* interstitial H near the SiO$_2$/4H-SiC interfaces on both polar faces, 2.0 Å into the amorphous SiO2 from interface 2, the C face, (000-1), of 4H-SiC against SiO2, bonded to 1 O at charge +1, bonded to 1 C at charge -1: HISS (remark: one site in one model; a metastable level in HSE06; the H stays a proton, with its electrons on the stack's own atoms; its depth differs with its charge; the same calculation in HSE06 missed its lab check) transition level above valence band of 4H-SiC (0/-1) 1.70 eV